{"formula": "gaseous Ta(NtBu)(NH2)", "case": "name: amido(tert-butylimido)tantalum", "xc": "PBE0-D3(BJ)//ωB97X-D3(BJ)", "electronic energy of the triplet relative to the singlet [eV]": 0.29}
{"formula": "dissociation of adsorbed Al(C₂H₅)₃ into adsorbed Al(C₂H₅)₂ and C₂H₅ on the Al-terminated Al₃Ta(110) surface", "xc": "harmonic transition-state theory on rev-vdW-DF2", "remark": "this method missed its lab check on barriers; it probably has a faster way to split; an earlier saddle may be higher", "log10 of the forward rate constant in s⁻¹ (200 °C)": 12.6, "log10 of the forward rate constant in s⁻¹ (300 °C)": 12.7, "log10 of the forward rate constant in s⁻¹ (400 °C)": 12.8, "log10 of the backward rate constant in s⁻¹ (300 °C, per site at unit coverages)": 12.0, "log10 of the reaction probability per collision from the gas (300 °C)": 0.0}